Relaxed structures from a DFT study of these cases:
- a C dangling bond (backed by three Si) with N in place of the C near the interface of Al2O3 on 4H-SiC(0001)
- a C dangling bond (backed by three Si) near the interface of Al2O3 on 4H-SiC(0001)

They can include metastable forms and reference structures, such as a clean host or a free molecule. Learned potentials proposed many of the starting structures, and made any amorphous part.

A periodic cell (Al50C74H3NO81Si75), relaxed in HSE06:
284
Lattice="11.0974 0 0 -0.4268 11.0892 0 0.2194 0.2714 24.2736" pbc="T T T"
C 8.136 0.803 0.126
C 10.325 3.073 0.227
C 7.286 3.718 0.219
C 4.283 4.401 0.187
C 6.472 6.657 0.227
C 0.431 8.209 0.21
C 5.561 9.652 0.182
C 0.04 0.086 0.29
C 3.423 7.503 0.28
C 8.664 8.91 0.253
C 2.602 10.493 0.275
N 5.161 1.521 0.435
C 2.239 2.323 0.368
C 1.283 5.228 0.367
C 9.445 5.968 0.429
Si 6.429 0.304 0.801
Si 8.6 2.515 0.798
Si 4.734 6.172 0.774
Si 6.878 8.411 0.795
Si 0.466 1.83 0.885
Si 5.587 3.211 0.853
Si 7.71 5.438 0.908
Si 1.693 7.009 0.87
Si 3.91 9.201 0.909
Si 0.871 9.905 0.891
Si 8.976 10.681 0.86
Si 3.539 1.081 0.987
Si 2.629 4.046 1.003
Si 9.902 7.697 0.989
Si 10.698 4.734 1.057
C 6.456 0.295 2.723
C 8.592 2.517 2.728
C 4.727 6.218 2.708
C 6.894 8.436 2.713
C 3.463 1.054 2.83
C 0.484 1.798 2.778
C 5.594 3.264 2.756
C 2.609 4.019 2.849
C 7.722 5.466 2.791
C 1.741 6.963 2.776
C 9.872 7.702 2.843
C 3.88 9.201 2.781
C 0.906 9.921 2.78
C 9.011 10.665 2.756
C 10.71 4.737 2.887
Si 1.749 0.554 3.419
Si 9.861 1.299 3.394
Si 6.883 2.024 3.37
Si 3.905 2.784 3.44
Si 8.988 4.23 3.434
Si 6.008 4.99 3.39
Si 3.037 5.754 3.417
Si 8.15 7.201 3.405
Si 5.175 7.943 3.359
Si 2.178 8.687 3.413
Si 10.29 9.438 3.417
Si 7.304 10.161 3.375
Si 4.335 10.907 3.418
Si 0.902 3.506 3.462
Si 0.051 6.475 3.462
C 1.754 0.553 5.307
C 9.864 1.299 5.293
C 6.877 2.027 5.277
C 3.896 2.776 5.321
C 0.906 3.507 5.336
C 9 4.243 5.318
C 6.014 4.994 5.288
C 3.038 5.74 5.309
C 0.051 6.47 5.336
C 8.151 7.208 5.296
C 5.17 7.946 5.268
C 2.182 8.684 5.305
C 10.292 9.437 5.303
C 7.303 10.16 5.276
C 4.321 10.904 5.302
Si 6.455 0.302 5.914
Si 3.464 1.046 5.927
Si 0.475 1.781 5.937
Si 8.575 2.52 5.927
Si 5.608 3.268 5.92
Si 2.615 4.01 5.939
Si 10.714 4.74 5.944
Si 7.722 5.485 5.923
Si 4.746 6.228 5.924
Si 1.759 6.962 5.945
Si 9.86 7.709 5.926
Si 6.872 8.44 5.915
Si 3.893 9.176 5.922
Si 0.904 9.916 5.931
Si 9.006 10.663 5.917
C 6.445 0.299 7.798
C 3.464 1.047 7.808
C 0.48 1.779 7.819
C 8.571 2.522 7.814
C 5.612 3.273 7.806
C 2.615 4.006 7.823
C 10.716 4.739 7.825
C 7.734 5.491 7.803
C 4.747 6.228 7.812
C 1.758 6.953 7.828
C 9.863 7.71 7.802
C 6.869 8.44 7.803
C 3.888 9.178 7.816
C 0.908 9.908 7.814
C 9.005 10.663 7.801
Si 8.139 0.793 8.438
Si 5.176 1.544 8.423
Si 2.192 2.279 8.447
Si 10.282 3.005 8.435
Si 4.328 4.5 8.439
Si 9.438 5.991 8.442
Si 0.472 8.181 8.449
Si 8.575 8.936 8.435
Si 10.722 11.135 8.433
Si 7.313 3.782 8.455
Si 1.329 5.227 8.461
Si 6.458 6.714 8.452
Si 3.464 7.454 8.454
Si 5.595 9.666 8.457
Si 2.61 10.417 8.451
C 8.117 0.786 10.333
C 5.177 1.557 10.294
C 10.27 2.99 10.313
C 4.33 4.493 10.332
C 9.456 6.007 10.313
C 6.465 6.709 10.335
C 3.454 7.448 10.349
C 0.481 8.167 10.341
C 8.571 8.943 10.312
C 10.727 11.12 10.314
C 2.198 2.285 10.356
C 7.324 3.804 10.369
C 1.327 5.209 10.366
C 5.584 9.659 10.361
C 2.609 10.43 10.355
Si 0.473 1.766 10.896
Si 8.555 2.508 10.896
Si 5.625 3.271 10.917
Si 2.627 4.009 10.945
Si 10.685 4.729 10.939
Si 4.763 6.226 10.94
Si 0.906 9.885 10.949
Si 8.997 10.66 10.902
Si 6.402 0.298 10.975
Si 3.49 1.072 10.957
Si 7.785 5.551 11.031
Si 1.751 6.925 10.965
Si 9.855 7.729 10.956
Si 6.873 8.427 10.993
Si 3.876 9.171 10.953
H 0.497 1.719 12.371
H 4.735 6.199 12.43
O 10.567 4.66 12.52
O 9.075 10.739 12.535
O 6.175 0.35 12.605
O 3.637 1.166 12.634
O 8.439 2.445 12.558
O 5.62 3.197 12.589
O 2.788 4.024 12.626
O 1.834 6.88 12.627
O 9.745 7.905 12.608
O 6.91 8.294 12.59
O 3.754 9.264 12.605
O 0.887 9.685 12.592
O 7.992 5.724 12.657
Al 4.036 2.916 13.549
Al 8.11 7.431 13.548
Al 4.245 10.834 13.47
Al 9.564 1.041 13.747
Al 6.91 2.364 13.748
Al 9.366 4.088 13.664
Al 2.01 8.49 13.668
Al 10.162 9.437 13.682
Al 2.555 5.418 13.932
O 10.331 2.609 14.136
O 10.471 11.114 14.41
O 7.958 1.028 14.599
O 5.146 1.961 14.634
O 7.745 3.774 14.582
O 8.698 8.906 14.611
O 2.718 10.137 14.594
O 3.937 4.394 14.728
O 2.874 7.08 14.722
O 0.477 8.783 14.771
O 2.017 1.656 14.891
Al 1.083 11.033 14.875
O 1.27 4.54 14.957
Al 0.706 2.789 15.062
O 9.775 5.208 15.055
O 5.142 10.481 15.138
O 7.641 6.819 15.236
Al 7.967 5.137 15.719
Al 6.684 11.186 15.778
Al 0.147 5.479 15.979
Al 3.816 9.618 16.062
Al 4.742 1.373 16.238
Al 8.154 8.383 16.216
Al 4.442 4.386 16.416
Al 2.836 7.161 16.48
O 10.957 2.389 16.642
O 0.97 6.89 16.613
Al 0.373 8.619 16.597
O 0.578 10.67 16.625
O 6.227 4.371 16.76
O 4.524 8.009 16.823
O 2.304 8.881 16.841
O 6.4 1.383 16.892
O 7.366 10.015 16.892
O 3.468 11.121 17.025
O 4.046 2.768 17.132
O 9.706 8.461 17.151
O 8.889 5.067 17.319
O 3.25 5.532 17.262
Al 0.234 0.942 17.57
O 0.35 4.702 17.637
Al 6.849 2.946 17.7
O 7.29 7.449 17.711
Al 10.04 3.568 17.758
Al 1.918 10.435 17.856
O 8.531 2.63 18.096
Al 5.628 7.783 18.2
O 1.844 1.088 18.386
Al 1.883 5.161 18.416
Al 8.637 6.476 18.361
O 9.656 11.225 18.546
Al 3.277 2.104 18.574
O 0.581 9.061 18.628
Al 7.13 10.312 18.679
O 5.55 9.482 18.887
Al 9.899 9.066 18.976
O 10.636 2.614 19.242
O 2.376 3.547 19.204
O 2.708 9.975 19.338
Al 9.149 1.458 19.404
O 6.159 3.461 19.364
O 9.816 7.238 19.42
O 7.376 0.807 19.547
O 4.599 1.186 19.484
O 5.36 6.463 19.517
O 8.194 9.304 19.614
O 1.698 6.424 19.684
Al 4.311 10.467 19.669
O 8.13 5.513 19.769
Al 1.78 8.417 19.842
Al 6.473 5.118 19.948
Al 1.014 2.833 20.126
Al 5.909 2.057 20.469
O 3.366 8.112 20.628
Al 9.429 6.294 20.927
O 10.206 9.696 20.97
O 1.526 1.367 21.062
Al 4.429 6.884 21.065
O 9.617 1.154 21.208
O 0.679 4.178 21.2
Al 1.51 5.808 21.431
Al 8.513 9.191 21.413
O 4.501 10.318 21.432
Al 11.157 0.262 21.5
O 1.368 9.102 21.523
O 4.432 2.55 21.615
O 3.431 5.462 21.617
O 11.025 6.848 21.733
O 8.278 7.402 21.712
O 7.212 2.347 21.779
O 6.443 5.15 21.786
O 5.724 7.88 21.861
O 9.243 4.7 22.026
Al 3.025 9.324 22.048
O 7.261 10.361 21.972
Al 3.012 1.44 22.137
Al 8.246 0.948 22.378
Al 7.651 3.955 22.523
Al -0.012 8.537 22.527
Al 5.742 9.603 22.491
Al 3.961 4.049 22.624
Al 6.884 6.79 22.572
Al 10.838 4.22 22.742
O 3.529 8.054 23.146
O 9.349 9.142 23.132
O 2.767 10.96 23.051
O 0.376 0.325 23.153
O 2.616 2.814 23.187
O 1.223 5.267 23.23
H 9.718 6.288 23.615

A periodic cell (Al50C74H3NO81Si75, charge +1, net moment 1 μB), relaxed in HSE06:
284
Lattice="11.0974 0 0 -0.4268 11.0892 0 0.2194 0.2714 24.2736" pbc="T T T"
C 8.124 0.807 0.129
C 10.316 3.068 0.214
C 7.283 3.727 0.216
C 4.285 4.405 0.186
C 6.488 6.677 0.227
C 0.441 8.198 0.194
C 8.705 8.895 0.239
C 5.559 9.664 0.185
C 0.027 0.028 0.263
C 3.43 7.507 0.28
C 2.601 10.494 0.273
N 5.153 1.526 0.435
C 2.232 2.313 0.356
C 1.285 5.222 0.361
C 9.449 5.968 0.428
Si 6.413 0.315 0.813
Si 8.59 2.53 0.805
Si 4.737 6.177 0.777
Si 6.844 8.432 0.826
Si 0.455 1.843 0.877
Si 5.584 3.217 0.856
Si 7.714 5.445 0.913
Si 1.704 7 0.867
Si 3.906 9.203 0.915
Si 0.888 9.879 0.902
Si 8.936 10.73 0.907
Si 3.534 1.081 0.992
Si 2.629 4.043 1.001
Si 9.937 7.681 1.006
Si 10.703 4.732 1.056
C 6.451 0.299 2.728
C 8.587 2.52 2.728
C 4.727 6.22 2.707
C 6.894 8.443 2.722
C 3.459 1.054 2.83
C 0.476 1.784 2.762
C 5.592 3.266 2.756
C 2.606 4.016 2.844
C 7.721 5.468 2.791
C 1.742 6.96 2.772
C 9.875 7.7 2.848
C 3.879 9.203 2.783
C 0.903 9.917 2.78
C 9 10.662 2.766
C 10.708 4.733 2.882
Si 1.749 0.55 3.422
Si 9.855 1.308 3.405
Si 6.878 2.028 3.379
Si 3.903 2.784 3.444
Si 8.986 4.233 3.439
Si 6.007 4.991 3.395
Si 3.037 5.751 3.418
Si 8.15 7.199 3.413
Si 5.168 7.942 3.369
Si 2.178 8.682 3.42
Si 10.291 9.434 3.426
Si 7.288 10.165 3.395
Si 4.329 10.909 3.427
Si 0.902 3.503 3.46
Si 0.056 6.47 3.468
C 1.751 0.552 5.304
C 9.862 1.299 5.294
C 6.875 2.028 5.279
C 3.895 2.775 5.32
C 0.904 3.502 5.33
C 8.999 4.243 5.318
C 6.013 4.995 5.288
C 3.037 5.738 5.306
C 0.051 6.468 5.336
C 8.15 7.209 5.298
C 5.169 7.946 5.271
C 2.18 8.683 5.305
C 10.29 9.437 5.304
C 7.299 10.161 5.283
C 4.318 10.905 5.305
Si 6.45 0.305 5.923
Si 3.462 1.047 5.931
Si 0.474 1.78 5.942
Si 8.572 2.521 5.933
Si 5.606 3.269 5.926
Si 2.614 4.009 5.941
Si 10.713 4.738 5.948
Si 7.721 5.485 5.928
Si 4.744 6.227 5.928
Si 9.859 7.707 5.931
Si 6.87 8.439 5.923
Si 3.891 9.177 5.928
Si 0.903 9.915 5.936
Si 9.004 10.662 5.924
Si 1.758 6.96 5.95
C 6.443 0.3 7.801
C 3.462 1.048 7.808
C 0.479 1.778 7.819
C 8.57 2.521 7.815
C 5.61 3.273 7.807
C 2.613 4.006 7.822
C 10.716 4.738 7.824
C 7.733 5.491 7.804
C 4.746 6.228 7.812
C 1.758 6.952 7.828
C 9.862 7.71 7.803
C 6.868 8.44 7.804
C 3.887 9.178 7.817
C 0.907 9.908 7.814
C 9.004 10.663 7.803
Si 8.138 0.793 8.443
Si 5.175 1.544 8.427
Si 2.191 2.279 8.45
Si 10.282 3.005 8.438
Si 4.326 4.5 8.441
Si 9.438 5.99 8.445
Si 8.574 8.935 8.439
Si 10.721 11.135 8.435
Si 7.312 3.782 8.458
Si 1.328 5.227 8.463
Si 6.457 6.713 8.455
Si 3.463 7.453 8.456
Si 0.472 8.181 8.452
Si 5.594 9.666 8.461
Si 2.609 10.417 8.454
C 8.116 0.787 10.335
C 5.176 1.557 10.295
C 10.27 2.99 10.313
C 4.329 4.493 10.332
C 9.456 6.007 10.313
C 6.464 6.709 10.336
C 3.454 7.448 10.349
C 0.482 8.168 10.341
C 8.57 8.943 10.312
C 10.727 11.121 10.314
C 2.197 2.285 10.356
C 7.324 3.804 10.369
C 1.326 5.208 10.365
C 5.583 9.659 10.362
C 2.609 10.43 10.355
Si 0.473 1.766 10.898
Si 8.555 2.508 10.897
Si 5.625 3.272 10.916
Si 2.627 4.008 10.946
Si 10.685 4.729 10.941
Si 4.762 6.225 10.941
Si 0.905 9.886 10.949
Si 8.997 10.661 10.903
Si 6.4 0.298 10.977
Si 3.489 1.072 10.959
Si 7.785 5.551 11.033
Si 1.751 6.925 10.964
Si 9.855 7.729 10.956
Si 6.872 8.427 10.994
Si 3.874 9.17 10.954
H 0.496 1.718 12.373
H 4.733 6.198 12.431
O 10.569 4.662 12.522
O 9.079 10.74 12.536
O 6.172 0.345 12.606
O 3.637 1.167 12.635
O 8.442 2.448 12.559
O 5.622 3.2 12.587
O 2.788 4.024 12.625
O 1.836 6.879 12.626
O 9.747 7.906 12.607
O 6.909 8.295 12.591
O 3.747 9.261 12.606
O 0.888 9.689 12.591
O 7.993 5.726 12.658
Al 4.04 2.921 13.547
Al 8.112 7.433 13.544
Al 4.241 10.835 13.468
Al 9.567 1.043 13.747
Al 6.912 2.37 13.748
Al 9.37 4.088 13.665
Al 2.017 8.491 13.661
Al 10.163 9.441 13.676
Al 2.557 5.421 13.927
O 10.334 2.61 14.141
O 10.473 11.116 14.413
O 7.96 1.033 14.597
O 5.154 1.972 14.634
O 7.748 3.775 14.583
O 8.699 8.91 14.605
O 2.72 10.14 14.597
O 3.939 4.399 14.723
O 2.877 7.084 14.72
O 0.482 8.784 14.764
O 2.023 1.657 14.897
Al 1.085 11.035 14.87
O 1.274 4.54 14.956
Al 0.712 2.789 15.061
O 9.776 5.209 15.061
O 5.135 10.496 15.145
O 7.644 6.822 15.237
Al 7.968 5.139 15.714
Al 6.686 11.19 15.771
Al 0.152 5.479 15.974
Al 3.812 9.623 16.063
Al 4.746 1.367 16.231
Al 8.156 8.384 16.205
Al 4.444 4.386 16.408
Al 2.84 7.16 16.476
O 10.965 2.387 16.648
O 0.973 6.89 16.613
Al 0.382 8.618 16.578
O 0.585 10.671 16.627
O 6.228 4.375 16.758
O 4.526 8.016 16.822
O 2.303 8.88 16.846
O 6.402 1.379 16.898
O 7.368 10.018 16.887
O 3.466 11.125 17.036
O 4.05 2.765 17.126
O 9.714 8.468 17.136
O 8.879 5.056 17.324
O 3.255 5.531 17.261
Al 0.241 0.938 17.565
O 0.348 4.703 17.637
Al 6.855 2.95 17.684
O 7.296 7.454 17.711
Al 10.043 3.565 17.753
Al 1.919 10.432 17.86
O 8.534 2.619 18.09
Al 5.631 7.786 18.19
O 1.839 1.085 18.413
Al 1.885 5.156 18.406
Al 8.632 6.467 18.355
Al 3.28 2.101 18.562
O 0.579 9.068 18.64
O 9.673 11.223 18.561
Al 7.122 10.324 18.663
Al 9.895 9.054 18.93
O 5.555 9.482 18.894
O 2.38 3.541 19.206
O 10.63 2.62 19.253
O 2.716 9.966 19.337
Al 9.155 1.462 19.4
O 6.171 3.462 19.359
O 9.809 7.242 19.41
O 4.597 1.188 19.493
O 5.364 6.464 19.511
O 7.375 0.81 19.56
O 8.202 9.321 19.593
O 1.704 6.421 19.679
Al 4.313 10.471 19.664
O 8.13 5.524 19.779
Al 1.787 8.412 19.831
Al 6.474 5.117 19.94
Al 1.019 2.822 20.122
Al 5.93 2.052 20.452
O 3.363 8.105 20.64
Al 9.434 6.302 20.917
O 10.195 9.665 21.026
O 1.51 1.361 21.108
Al 4.438 6.881 21.052
O 9.623 1.142 21.211
O 0.687 4.172 21.198
Al 1.524 5.8 21.417
Al 8.486 9.198 21.37
O 4.495 10.327 21.438
Al 11.158 0.244 21.474
O 1.373 9.123 21.51
O 4.453 2.556 21.617
O 3.439 5.463 21.617
O 11.034 6.848 21.723
O 8.301 7.424 21.727
O 7.224 2.351 21.782
O 6.447 5.16 21.787
O 5.733 7.884 21.853
O 9.244 4.714 22.028
Al 3.027 9.326 22.04
O 7.259 10.359 21.977
Al 3.05 1.445 22.124
Al 8.246 0.949 22.37
Al 7.653 3.963 22.518
Al 0.003 8.533 22.493
Al 5.734 9.601 22.49
Al 3.975 4.054 22.62
Al 6.892 6.797 22.566
Al 10.84 4.23 22.729
O 2.74 10.966 23.055
O 2.627 2.808 23.184
O 1.224 5.266 23.225
O 3.547 8.075 23.151
O 9.308 9.134 23.183
O -0.173 11.266 23.169
H 9.722 6.297 23.614
